tetragonal K₂TiSnO₆ [No. 99], substitutional In on the Sn site (In_Sn), 1 in 4 by HISS → net spin magnetisation per cell 9 μB, largest local spin magnetic moment μ_spin 0.717 μB
β-Ga2Se3 [Cc], Cl substituting for Se (site 2 of 3), 1 in 30 by HSE06 → calculated largest gap near EF 1.946 eV, calculated occupied-unoccupied gap 0.000 eV; vs expt.: undoped Ga2Se3 (β, Cc): band gap = 1.96 eV (300 K, indirect, electroabsorption)
orthorhombic TiPtSi [No. 62], neutral Pt monovacancy (V_Pt), 24-atom cell, from the pure elements by r2SCAN+SOC (remark: doubtful: it includes the strain energy of another functional's geometry) → E_form 2.94 eV
tetragonal CaRh₂Ge₂ [No. 139] by MACE-MPA-0 (machine-learned potential) → mean atomic volume 18.4 Å3/atom
CuAl2-type Ta₂Ni, substitutional Ge on the Ni site (Ge_Ni), 25% Ge by r²SCAN → lattice parameter a 6.207 Å, cell length c 4.916 Å, avg. dopant–NN distance (10 neighbors) 2.641 Å, relative change in volume per atom 2.150 %
BaAu [Pnma], (100) surface, 8.3 Å film by PBEsol → mean nearest-neighbor separation 3.133 Å, slab thickness between the outermost nuclei 6.947 Å, shortest nearest-neighbor distance 3.004 Å
orthorhombic BeHg₃Te₄ [No. 38] by PBEsol → mean atomic volume 31.2 Å3/atom
V2SnO6 [P-31m], neutral Sn interstitial, 27-atom cell by PBEsol+SOC (remark: doubtful: the result may owe much to the strain of another method's geometry) → net spin magnetisation per cell 6.904 μB, largest local spin magnetic moment μ_spin 1.028 μB